[r2SCAN meta-GGA] SrCu₃S₃O (Pm, no. 6) (remark: doubtful): mean distance from O to its 3 nearest neighbours = 2.010 Å
[DFT (PBEsol)] Pt₃S₂O₂Te₂ (Cm, no. 8): mean distance from O to its 3 nearest neighbours = 2.267 Å